{"formula": "CsLaSTe", "sg": "R3m, rhombohedral", "case": "La-site Lu, 1-in-13 replacement", "xc": "r2SCAN", "ΔE_sub [eV]": 0.8}
{"formula": "TaSn₂", "sg": "I4/mcm, tetragonal", "case": "neutral Ta vacancy, 24-atom host supercell", "xc": "HSEsol", "density of states N(E) averaged over approximately E_F ± 0.4 eV [states/eV per atom]": 0.476}